Relaxed structures from a DFT study of C on Al's site next to La on Al's site in Al2O3 (R-3c)

They can include metastable forms and reference structures, such as a clean host or a free molecule. Learned potentials proposed many of the starting structures, and made any amorphous part.

A periodic cell (Al74CLaO114, charge +2, net moment 1 μB), relaxed in HSE06:
190
Lattice="4.7529 10.9763 -4.3267 7.1293 -9.6043 -4.3267 -11.8822 -1.372 -4.3267" pbc="T T T"
O -0.758 -1.483 -11.854
O 1.665 0.075 -11.856
O -0.916 1.415 -11.836
Al -0.004 0.009 -10.982
Al -0.013 -2.741 -10.538
Al -2.366 1.394 -10.518
Al 2.378 1.36 -10.533
O 3.094 -2.846 -9.761
O -4.012 -1.261 -9.768
O -1.639 -5.379 -9.719
O -3.832 -4.13 -9.739
O 0.919 -4.116 -9.743
O -1.657 -2.868 -9.73
O 0.726 -1.258 -9.72
O 5.497 -1.25 -9.742
O -1.454 0.008 -9.716
O 3.308 -0.004 -9.726
O -4.016 1.266 -9.735
O 0.732 1.258 -9.711
O 5.499 1.261 -9.743
O 3.099 2.849 -9.74
O -1.657 2.879 -9.705
O -3.847 4.147 -9.722
O 0.914 4.105 -9.74
O -1.669 5.392 -9.726
Al -4.743 -5.483 -8.891
Al 0.007 -5.5 -8.89
Al -2.384 -1.382 -8.9
Al 2.383 -1.375 -8.893
Al 7.129 -1.348 -8.898
Al -0.002 2.75 -8.888
Al 4.759 2.741 -8.906
Al -4.747 2.752 -8.898
Al -2.394 6.865 -8.905
Al -4.811 -8.14 -8.351
Al -2.373 -4.128 -8.399
Al 2.34 -4.108 -8.413
Al -4.752 0.002 -8.427
Al 0 -0.007 -8.377
Al 4.765 -0.001 -8.411
Al -2.382 4.128 -8.393
Al 2.381 4.11 -8.414
Al 9.475 -0.056 -8.339
Al -4.684 8.229 -8.342
O -0.908 -9.612 -7.552
O -3.128 -8.394 -7.595
O -0.734 -6.764 -7.568
O -3.301 -5.494 -7.56
O 1.453 -5.504 -7.575
O -5.481 -4.222 -7.574
O -0.718 -4.247 -7.579
O -3.109 -2.647 -7.582
O 1.637 -2.621 -7.59
O 6.394 -2.582 -7.584
O -5.648 -1.384 -7.59
O -0.926 -1.392 -7.593
O 3.832 -1.372 -7.584
O 8.58 -1.405 -7.565
O -3.118 -0.132 -7.609
O 1.648 -0.098 -7.555
O 6.428 -0.089 -7.598
O -5.466 1.492 -7.582
O -0.725 1.493 -7.566
O 4.048 1.49 -7.604
O 8.814 1.493 -7.595
O 1.454 2.744 -7.564
O 6.224 2.753 -7.577
O -5.454 4.021 -7.575
O 4.037 4.008 -7.587
O -7.868 5.599 -7.559
O -3.124 5.623 -7.588
O 1.637 5.57 -7.554
O -5.705 6.892 -7.602
O -0.932 6.854 -7.585
O -3.077 8.131 -7.562
O -5.513 -6.707 -7.532
O 3.927 -4.196 -7.548
O -3.278 2.742 -7.549
O -0.731 4.001 -7.547
O 8.741 4.027 -7.518
Al -0.005 -2.758 -6.76
Al -2.377 1.322 -6.778
Al 2.413 1.388 -6.766
Al -2.384 -6.872 -6.735
Al 2.389 -6.863 -6.728
Al -7.167 -6.824 -6.696
Al -4.753 -2.754 -6.745
Al 9.5 -2.776 -6.705
Al 4.746 -2.741 -6.742
Al -7.111 1.374 -6.745
Al 7.145 1.381 -6.738
Al -4.755 5.501 -6.731
Al -0.021 5.494 -6.737
Al 4.746 5.489 -6.734
Al -2.354 9.61 -6.709
Al 2.384 -9.593 -6.253
Al -0.002 -5.505 -6.252
Al -7.121 -1.377 -6.274
Al -2.389 -1.411 -6.275
Al 2.387 -1.375 -6.267
Al 7.13 -1.377 -6.253
Al -4.754 2.748 -6.259
Al -0.002 2.744 -6.264
Al 4.787 2.754 -6.274
Al 2.369 6.835 -6.26
Al -2.375 6.871 -6.259
Al -4.765 -5.485 -6.243
Al 4.719 -5.441 -6.205
Al -9.459 2.742 -6.207
Al 7.101 6.902 -6.243
O -1.466 -2.797 -5.453
O -1.673 0.081 -5.516
O 3.153 0.119 -5.465
O 3.145 2.63 -5.466
O 3.138 -8.128 -5.402
O 0.933 -6.869 -5.41
O -1.653 -5.617 -5.408
O 3.09 -5.597 -5.388
O -4.04 -4.018 -5.411
O 0.736 -4.023 -5.411
O 5.47 -3.984 -5.381
O -8.875 -3.93 -5.399
O -6.231 -2.75 -5.42
O 3.291 -2.728 -5.395
O -8.823 -1.489 -5.416
O -4.037 -1.51 -5.417
O 0.732 -1.527 -5.447
O 5.489 -1.483 -5.425
O -6.417 0.096 -5.41
O -8.582 1.339 -5.38
O -3.869 1.339 -5.432
O 5.7 1.378 -5.429
O -6.395 2.62 -5.4
O -4.032 4.227 -5.408
O 5.496 4.251 -5.423
O -1.463 5.509 -5.448
O 3.309 5.499 -5.407
O 0.729 6.757 -5.407
O 5.459 6.793 -5.4
O 3.084 8.364 -5.407
O 1.007 9.651 -5.403
O 5.621 -6.822 -5.294
O 7.911 -5.649 -5.327
O 0.883 1.408 -5.336
O -1.607 2.618 -5.293
O 0.722 4.187 -5.317
Al -2.394 -4.14 -4.586
Al 2.379 -4.1 -4.563
Al -4.804 -0.055 -4.575
Al 0.032 -0.105 -4.595
Al 4.806 -0.008 -4.593
Al 2.459 4.117 -4.564
Al -2.413 4.176 -4.558
Al 4.714 -8.133 -4.457
Al -9.424 -0.033 -4.483
Al 4.672 8.182 -4.502
Al -2.527 1.277 -4.188
Al 2.509 1.322 -4.162
Al 2.349 -6.831 -4.073
Al -4.778 -2.769 -4.107
Al -0.004 -2.809 -4.141
Al 4.759 -2.739 -4.089
Al -7.113 1.378 -4.082
Al 4.793 5.501 -4.081
Al 0.005 5.568 -4.102
O -0.865 -1.373 -3.374
O 1.508 0.033 -3.373
O -3.143 -2.913 -3.254
O 4.04 -1.25 -3.26
O -1.03 0.69 -3.304
O 4.103 1.238 -3.267
O 2.041 2.838 -3.262
O 1.634 -5.338 -3.239
O -0.94 -4.125 -3.249
O 3.804 -4.08 -3.225
O 1.602 -2.799 -3.216
O -5.492 -1.285 -3.247
O -3.36 -0.063 -3.247
O -5.472 1.254 -3.243
O -3.061 2.821 -3.226
O 3.928 4.178 -3.222
O -1.088 4.411 -3.248
O 1.643 5.341 -3.221
La -0.045 2.539 -2.899
Al -2.414 -1.459 -2.487
Al 2.377 -1.274 -2.512
O 0.628 -1.155 -1.028
C -0.03 -0.048 -0.983
O -1.32 -0.048 -0.937
O 0.605 1.062 -0.944

A periodic cell (Al74CLaO114, charge +1), relaxed in HSE06:
190
Lattice="4.7529 10.9763 -4.3267 7.1293 -9.6043 -4.3267 -11.8822 -1.372 -4.3267" pbc="T T T"
O -0.756 -1.48 -11.856
O 1.668 0.076 -11.851
O -0.912 1.416 -11.841
Al -0.004 0.011 -10.981
Al -0.015 -2.735 -10.539
Al -2.365 1.394 -10.526
Al 2.377 1.359 -10.532
O 3.09 -2.836 -9.762
O -4.01 -1.259 -9.771
O -1.638 -5.375 -9.719
O -3.831 -4.126 -9.739
O 0.915 -4.11 -9.744
O -1.657 -2.865 -9.731
O 0.725 -1.255 -9.72
O 5.498 -1.246 -9.741
O -1.455 0.01 -9.718
O 3.31 -0.002 -9.726
O -4.015 1.266 -9.74
O 0.731 1.259 -9.71
O 5.506 1.261 -9.744
O 3.101 2.845 -9.74
O -1.656 2.877 -9.707
O -3.844 4.146 -9.721
O 0.915 4.102 -9.74
O -1.667 5.392 -9.723
Al -4.74 -5.478 -8.887
Al 0.007 -5.497 -8.889
Al -2.384 -1.378 -8.896
Al 2.381 -1.368 -8.882
Al 7.137 -1.339 -8.905
Al -0.002 2.75 -8.879
Al 4.761 2.736 -8.907
Al -4.744 2.75 -8.896
Al -2.39 6.867 -8.904
Al -4.809 -8.134 -8.36
Al -2.37 -4.123 -8.395
Al 2.331 -4.099 -8.41
Al 9.479 -0.059 -8.359
Al -4.75 0.002 -8.427
Al -0.002 -0.006 -8.368
Al 4.764 0 -8.408
Al -2.381 4.126 -8.39
Al 2.381 4.106 -8.411
Al -4.683 8.233 -8.345
O -0.905 -9.611 -7.552
O -3.126 -8.395 -7.592
O -0.733 -6.765 -7.569
O -3.297 -5.484 -7.55
O 1.447 -5.501 -7.576
O -5.479 -4.221 -7.573
O -0.715 -4.245 -7.581
O -3.114 -2.643 -7.588
O 1.628 -2.616 -7.586
O 6.394 -2.569 -7.586
O -5.645 -1.384 -7.59
O -0.931 -1.392 -7.597
O 3.829 -1.365 -7.582
O 8.583 -1.403 -7.565
O -3.12 -0.125 -7.61
O 1.648 -0.096 -7.557
O 6.431 -0.085 -7.599
O -5.467 1.492 -7.583
O -0.727 1.492 -7.565
O 4.045 1.485 -7.601
O 8.821 1.493 -7.603
O -3.284 2.741 -7.555
O 1.453 2.744 -7.564
O 6.227 2.749 -7.58
O -5.453 4.025 -7.577
O -0.729 4.003 -7.553
O 4.04 3.996 -7.589
O -7.866 5.603 -7.558
O -3.124 5.625 -7.589
O 1.63 5.564 -7.554
O -5.703 6.894 -7.602
O -0.93 6.859 -7.586
O -3.077 8.133 -7.56
O -5.507 -6.705 -7.525
O 3.909 -4.174 -7.547
O 8.744 4.023 -7.518
Al -2.375 1.326 -6.754
Al -2.383 -6.873 -6.734
Al 2.387 -6.86 -6.732
Al -7.161 -6.828 -6.695
Al -4.752 -2.752 -6.742
Al 9.5 -2.774 -6.704
Al -0.011 -2.747 -6.74
Al 4.739 -2.732 -6.742
Al -7.113 1.372 -6.749
Al 2.398 1.387 -6.746
Al 7.152 1.381 -6.741
Al -4.756 5.505 -6.73
Al -0.022 5.491 -6.737
Al 4.747 5.472 -6.734
Al -2.35 9.615 -6.708
Al 2.405 -9.605 -6.258
Al -0.003 -5.504 -6.253
Al -7.119 -1.376 -6.272
Al -2.385 -1.411 -6.27
Al 7.13 -1.374 -6.257
Al 4.787 2.745 -6.277
Al -4.753 2.75 -6.257
Al 2.376 6.839 -6.265
Al -2.377 6.879 -6.26
Al -4.762 -5.485 -6.24
Al 4.712 -5.434 -6.213
Al 2.361 -1.367 -6.247
Al -9.455 2.74 -6.205
Al -0.002 2.729 -6.247
Al 7.105 6.896 -6.246
O -1.478 -2.821 -5.479
O -1.692 0.071 -5.508
O 3.155 0.115 -5.458
O 3.154 2.631 -5.469
O -1.466 5.521 -5.456
O 3.144 -8.126 -5.407
O 0.932 -6.871 -5.412
O -1.654 -5.627 -5.411
O 3.087 -5.593 -5.385
O -4.042 -4.02 -5.407
O 0.738 -4.033 -5.407
O 5.47 -3.978 -5.38
O -8.871 -3.933 -5.397
O -6.23 -2.75 -5.42
O 3.291 -2.723 -5.391
O -8.813 -1.491 -5.407
O -4.04 -1.513 -5.419
O 0.721 -1.521 -5.436
O 5.491 -1.479 -5.424
O -6.409 0.097 -5.409
O -8.574 1.34 -5.375
O -3.869 1.351 -5.423
O 5.703 1.376 -5.429
O -6.393 2.623 -5.399
O -4.041 4.241 -5.414
O 5.499 4.245 -5.425
O 3.31 5.494 -5.402
O 0.732 6.759 -5.409
O 5.463 6.791 -5.4
O 3.092 8.355 -5.399
O 1.019 9.647 -5.405
O 5.617 -6.8 -5.283
O 7.928 -5.629 -5.3
O 0.897 1.405 -5.329
O -1.632 2.65 -5.338
O 0.72 4.188 -5.311
Al -2.391 -4.144 -4.587
Al 2.382 -4.098 -4.558
Al -4.788 -0.049 -4.573
Al 4.804 -0.005 -4.589
Al 2.466 4.107 -4.56
Al -2.422 4.187 -4.566
Al 4.725 -8.13 -4.471
Al -9.424 -0.032 -4.484
Al 4.677 8.186 -4.506
Al -0.055 -0.152 -4.44
Al -2.506 1.299 -4.166
Al 2.487 1.309 -4.157
Al 2.355 -6.834 -4.078
Al -4.767 -2.765 -4.101
Al -0.005 -2.842 -4.122
Al 4.76 -2.74 -4.09
Al -7.108 1.377 -4.083
Al 4.795 5.506 -4.083
Al 0.003 5.579 -4.105
O -0.781 -1.487 -3.362
O -0.943 -4.179 -3.257
O -3.129 -2.91 -3.255
O 4.045 -1.255 -3.255
O -3.36 -0.071 -3.255
O 1.515 0.025 -3.344
O -1.06 0.849 -3.323
O 4.106 1.231 -3.267
O 2.084 2.833 -3.26
O -1.115 4.452 -3.258
O 1.64 -5.352 -3.235
O 3.817 -4.089 -3.224
O 1.631 -2.828 -3.218
O -5.492 -1.287 -3.247
O -5.47 1.254 -3.242
O -3.084 2.859 -3.233
O 3.941 4.19 -3.214
O 1.64 5.339 -3.216
La -0.035 2.592 -2.916
Al -2.326 -1.442 -2.539
Al 2.378 -1.288 -2.511
O 0.644 -1.15 -1.018
O -1.308 -0.049 -0.957
C -0.018 -0.04 -0.994
O 0.614 1.069 -0.944

A periodic cell (Al74CLaO114, net moment 1 μB), relaxed in HSE06:
190
Lattice="4.7529 10.9763 -4.3267 7.1293 -9.6043 -4.3267 -11.8822 -1.372 -4.3267" pbc="T T T"
O -0.74 -1.47 -11.888
O 1.642 0.113 -11.891
O -0.923 1.381 -11.898
Al -0.012 0.013 -11.052
Al -0.026 -2.732 -10.565
Al -2.386 1.384 -10.584
Al 2.379 1.366 -10.582
O 0.738 -4.163 -9.77
O -3.859 -4.12 -9.767
O 5.466 1.364 -9.756
O -3.837 4.086 -9.756
O -1.691 -5.391 -9.73
O -1.684 -2.85 -9.737
O 2.628 -2.815 -9.715
O -4.019 -1.255 -9.723
O 0.638 -1.212 -9.715
O 5.674 -0.95 -9.722
O -1.488 0.03 -9.712
O 3.3 -0.013 -9.736
O -4.024 1.266 -9.725
O 0.72 1.272 -9.734
O -1.648 2.853 -9.736
O 3.104 2.858 -9.749
O 0.926 4.123 -9.748
O -1.651 5.368 -9.736
Al -4.772 -5.5 -8.917
Al -0.042 -5.51 -8.901
Al -2.386 -1.372 -8.886
Al 7.214 -1.296 -8.868
Al -4.769 2.741 -8.884
Al 0 2.756 -8.932
Al 4.759 2.784 -8.904
Al 2.257 -1.311 -8.846
Al -2.383 6.85 -8.802
Al 2.414 4.098 -8.455
Al -4.767 -8.229 -8.409
Al 2.347 -4.177 -8.412
Al -2.393 -4.118 -8.408
Al -4.765 -0.003 -8.411
Al -0.047 0.022 -8.406
Al 9.533 0.035 -8.411
Al 4.792 0.065 -8.427
Al -2.391 4.116 -8.422
Al -4.747 8.231 -8.409
O 6.374 -2.671 -7.694
O 3.862 -1.389 -7.657
O -0.929 -9.59 -7.583
O -3.114 -8.341 -7.582
O -0.742 -6.756 -7.586
O -5.485 -6.747 -7.581
O -3.315 -5.495 -7.593
O 1.418 -5.502 -7.562
O -5.486 -4.234 -7.589
O -0.762 -4.227 -7.553
O 3.981 -4.121 -7.554
O -3.114 -2.635 -7.576
O -5.669 -1.386 -7.575
O -0.945 -1.358 -7.555
O 8.59 -1.375 -7.58
O -3.124 -0.126 -7.566
O 1.628 -0.102 -7.561
O -5.457 1.477 -7.563
O 4.045 1.49 -7.575
O 8.787 1.492 -7.559
O 1.501 2.708 -7.609
O 6.217 2.754 -7.557
O -5.517 3.973 -7.621
O -0.682 3.975 -7.592
O 4.036 4.004 -7.584
O 8.787 4.01 -7.578
O -7.887 5.605 -7.601
O -3.19 5.552 -7.642
O 1.728 5.591 -7.617
O -0.83 6.779 -7.619
O -5.722 6.863 -7.597
O -3.103 8.181 -7.617
O 1.608 -2.621 -7.508
O 6.43 -0.096 -7.527
O -0.737 1.498 -7.531
O -3.266 2.748 -7.535
Al 0.135 5.428 -6.853
Al -2.382 -6.858 -6.754
Al -2.417 1.326 -6.76
Al -4.874 5.448 -6.757
Al -2.365 9.632 -6.773
Al -7.133 -6.855 -6.731
Al 2.352 -6.872 -6.717
Al -4.754 -2.752 -6.728
Al -0.025 -2.746 -6.718
Al 4.738 -2.744 -6.693
Al 9.522 -2.741 -6.712
Al 2.429 1.341 -6.728
Al -7.099 1.363 -6.731
Al 7.148 1.391 -6.716
Al 4.771 5.487 -6.739
Al 4.654 -5.488 -6.375
Al -4.764 -5.483 -6.26
Al 0 -5.476 -6.26
Al -9.493 2.724 -6.253
Al 0.149 2.713 -6.314
Al 4.785 2.737 -6.261
Al 2.417 6.87 -6.271
Al 2.37 -9.594 -6.242
Al -7.122 -1.389 -6.237
Al -2.38 -1.367 -6.239
Al 2.345 -1.403 -6.226
Al 7.137 -1.344 -6.234
Al -4.727 2.809 -6.201
Al 7.14 6.862 -6.236
La -2.408 6.712 -5.649
O 7.848 -5.607 -5.45
O 5.485 -4.033 -5.467
O 0.929 4.185 -5.484
O -4.168 4.335 -5.467
O 3.079 -8.135 -5.363
O 0.915 -6.838 -5.407
O 5.689 -6.842 -5.432
O -1.642 -5.603 -5.429
O 3.081 -5.586 -5.403
O -8.776 -3.999 -5.408
O -4 -4.005 -5.437
O 0.715 -3.996 -5.395
O -6.194 -2.761 -5.4
O -1.46 -2.728 -5.402
O 3.298 -2.723 -5.373
O -8.784 -1.474 -5.425
O -4.015 -1.477 -5.408
O 0.708 -1.47 -5.385
O 5.489 -1.498 -5.428
O -6.387 0.103 -5.414
O 3.127 0.076 -5.428
O -1.653 0.165 -5.41
O 0.968 1.349 -5.412
O -8.581 1.362 -5.416
O -3.779 1.42 -5.391
O 5.685 1.364 -5.402
O -6.409 2.614 -5.41
O 3.156 2.587 -5.413
O 5.476 4.22 -5.423
O 3.317 5.491 -5.419
O 0.703 6.724 -5.441
O 5.483 6.749 -5.418
O 3.107 8.348 -5.411
O 0.973 9.64 -5.4
O -1.185 4.936 -5.296
O -1.409 2.69 -5.229
Al 4.752 -8.205 -4.586
Al -2.358 -4.116 -4.593
Al 2.369 -4.117 -4.56
Al -9.499 -0.005 -4.566
Al -4.743 0.004 -4.564
Al -0.007 0.012 -4.557
Al 4.764 -0.012 -4.561
C -1.537 3.86 -4.595
Al 2.477 4.065 -4.581
Al 4.755 8.23 -4.566
Al 2.384 -6.853 -4.085
Al -4.748 -2.761 -4.09
Al 4.745 -2.754 -4.073
Al 0.011 -2.736 -4.078
Al 2.398 1.344 -4.08
Al -7.125 1.373 -4.097
Al 0.185 5.508 -4.106
Al 4.744 5.498 -4.105
Al -2.417 1.397 -4.004
O -0.845 4.005 -3.369
O -5.463 -1.249 -3.264
O -5.482 1.257 -3.257
O 3.849 4.102 -3.255
O 1.654 -5.374 -3.244
O -0.905 -4.11 -3.249
O 3.834 -4.118 -3.245
O -3.096 -2.865 -3.241
O 1.653 -2.854 -3.24
O -0.733 -1.261 -3.242
O 4.037 -1.263 -3.243
O -3.298 -0.012 -3.239
O 1.463 -0.01 -3.244
O -0.719 1.238 -3.228
O 4.042 1.25 -3.249
O 1.671 2.833 -3.245
O 1.706 5.368 -3.24
O -3.139 2.764 -3.108
Al -2.373 -1.369 -2.402
Al 2.388 -1.379 -2.393
Al 0.042 2.665 -2.355
Al 0.007 -0.025 -1.917
O 0.919 -1.374 -1.081
O -1.633 -0.097 -1.076
O 0.735 1.465 -1.072

A periodic cell (Al74CLaO114, charge +2, net moment 1 μB), relaxed in DD-r2SCAN (32.2% exact exchange):
190
Lattice="4.7188 10.8976 -4.2966 7.0782 -9.5354 -4.2966 -11.797 -1.3622 -4.2966" pbc="T T T"
O -0.751 -1.47 -11.77
O 1.65 0.074 -11.771
O -0.909 1.403 -11.752
Al -0.004 0.009 -10.9
Al -0.013 -2.721 -10.463
Al 2.36 1.351 -10.458
Al -2.35 1.384 -10.444
O -3.806 -4.1 -9.668
O 0.911 -4.086 -9.672
O -1.645 -2.845 -9.659
O 3.071 -2.824 -9.689
O -3.983 -1.252 -9.696
O 5.457 -1.241 -9.67
O 3.283 -0.003 -9.655
O -3.987 1.258 -9.664
O 5.459 1.253 -9.672
O 3.076 2.828 -9.669
O -3.82 4.117 -9.651
O 0.905 4.076 -9.668
O -1.657 5.354 -9.654
O -1.627 -5.339 -9.648
O 0.72 -1.249 -9.649
O -1.445 0.008 -9.644
O 0.726 1.25 -9.64
O -1.645 2.857 -9.635
Al 0.007 -5.46 -8.823
Al -4.71 -5.443 -8.824
Al -2.367 -1.372 -8.833
Al 2.365 -1.364 -8.827
Al 7.078 -1.336 -8.832
Al -4.713 2.732 -8.832
Al -0.003 2.73 -8.823
Al 4.724 2.721 -8.84
Al -2.378 6.816 -8.839
Al 2.321 -4.078 -8.352
Al -4.718 0.002 -8.365
Al 2.363 4.081 -8.352
Al -4.777 -8.083 -8.293
Al -2.357 -4.098 -8.338
Al 9.408 -0.055 -8.279
Al -0.001 -0.007 -8.316
Al 4.73 -0.001 -8.349
Al -2.366 4.099 -8.332
Al -4.651 8.171 -8.282
O -3.096 -0.13 -7.552
O -0.902 -9.543 -7.497
O -3.106 -8.332 -7.538
O -5.474 -6.66 -7.477
O -0.73 -6.716 -7.512
O -3.277 -5.453 -7.503
O 1.442 -5.465 -7.519
O -5.443 -4.191 -7.517
O -0.714 -4.216 -7.523
O 3.895 -4.164 -7.491
O -3.088 -2.628 -7.526
O 1.623 -2.602 -7.534
O 6.347 -2.561 -7.528
O -5.607 -1.375 -7.533
O -0.919 -1.382 -7.535
O 3.805 -1.361 -7.527
O 8.519 -1.394 -7.509
O 1.635 -0.096 -7.498
O 6.382 -0.087 -7.542
O -5.427 1.481 -7.526
O -0.721 1.481 -7.509
O 4.018 1.478 -7.547
O 8.75 1.482 -7.538
O -3.254 2.723 -7.493
O 1.443 2.724 -7.507
O 6.179 2.734 -7.521
O -5.415 3.994 -7.519
O -0.727 3.973 -7.49
O 4.007 3.98 -7.53
O 8.678 3.998 -7.463
O 1.624 5.528 -7.497
O -7.812 5.56 -7.504
O -3.103 5.582 -7.532
O -5.663 6.843 -7.545
O -0.925 6.806 -7.528
O -3.057 8.074 -7.506
Al -2.368 -6.823 -6.684
Al 2.371 -6.814 -6.676
Al 9.431 -2.755 -6.654
Al -4.72 -2.734 -6.694
Al -0.006 -2.739 -6.707
Al 4.711 -2.72 -6.689
Al -2.362 1.313 -6.727
Al -7.059 1.365 -6.693
Al 2.395 1.378 -6.714
Al 7.093 1.371 -6.687
Al 4.711 5.449 -6.683
Al -4.722 5.463 -6.68
Al -0.022 5.456 -6.686
Al -2.339 9.541 -6.658
Al -7.115 -6.775 -6.646
Al 2.367 -9.526 -6.207
Al -0.003 -5.465 -6.205
Al -4.731 -5.445 -6.197
Al 4.682 -5.399 -6.158
Al -7.072 -1.368 -6.227
Al -2.372 -1.401 -6.228
Al 2.369 -1.365 -6.221
Al 7.078 -1.366 -6.207
Al -9.388 2.723 -6.161
Al -4.721 2.73 -6.213
Al -0.002 2.724 -6.219
Al 4.753 2.734 -6.228
Al -2.359 6.823 -6.213
Al 2.352 6.787 -6.214
Al 7.05 6.852 -6.197
O -1.662 0.08 -5.471
O 3.116 -8.07 -5.361
O 0.924 -6.819 -5.369
O -1.642 -5.576 -5.367
O -4.011 -3.989 -5.369
O 0.728 -3.994 -5.369
O -8.812 -3.903 -5.357
O -1.457 -2.776 -5.411
O -6.188 -2.73 -5.379
O 3.265 -2.708 -5.354
O -8.76 -1.477 -5.374
O -4.009 -1.498 -5.375
O 0.728 -1.517 -5.406
O 5.45 -1.471 -5.383
O -6.371 0.094 -5.369
O 3.129 0.117 -5.421
O -3.843 1.329 -5.392
O 5.657 1.368 -5.388
O -6.348 2.602 -5.359
O 3.123 2.612 -5.425
O -4.003 4.197 -5.367
O 5.457 4.22 -5.382
O -1.455 5.471 -5.407
O 3.284 5.461 -5.366
O 0.724 6.709 -5.366
O 5.421 6.745 -5.359
O 3.064 8.304 -5.366
O 1 9.581 -5.361
O 5.578 -6.772 -5.254
O 3.066 -5.555 -5.347
O 7.856 -5.606 -5.286
O 5.429 -3.954 -5.339
O -8.519 1.331 -5.339
O 0.875 1.398 -5.293
O 0.715 4.153 -5.272
O -1.595 2.599 -5.248
Al 0.034 -0.11 -4.557
Al 4.772 -0.008 -4.556
Al -2.378 -4.11 -4.549
Al 2.358 -4.069 -4.526
Al -4.771 -0.055 -4.539
Al 2.444 4.088 -4.527
Al -2.399 4.15 -4.521
Al 4.641 8.124 -4.468
Al 4.68 -8.076 -4.424
Al -9.359 -0.03 -4.45
Al -2.515 1.267 -4.157
Al -0.01 -2.786 -4.106
Al -4.743 -2.749 -4.075
Al 4.723 -2.719 -4.056
Al 2.494 1.313 -4.129
Al -7.063 1.368 -4.051
Al 0.004 5.532 -4.07
Al 4.759 5.464 -4.051
Al 2.332 -6.782 -4.042
O -0.851 -1.356 -3.343
O 1.498 0.037 -3.342
O -1.027 0.678 -3.272
O 1.622 -5.301 -3.213
O -0.934 -4.097 -3.222
O 3.777 -4.051 -3.198
O -3.12 -2.89 -3.227
O 1.589 -2.779 -3.191
O -5.454 -1.276 -3.22
O 4.009 -1.241 -3.232
O -3.336 -0.063 -3.223
O -5.433 1.246 -3.217
O 4.076 1.23 -3.241
O -3.039 2.799 -3.199
O 2.036 2.817 -3.235
O 3.903 4.151 -3.195
O -1.086 4.389 -3.22
O 1.63 5.303 -3.194
La -0.042 2.528 -2.888
Al -2.392 -1.447 -2.465
Al 2.356 -1.267 -2.487
O 0.626 -1.148 -1.021
C -0.029 -0.047 -0.978
O -1.312 -0.049 -0.93
O 0.6 1.056 -0.936
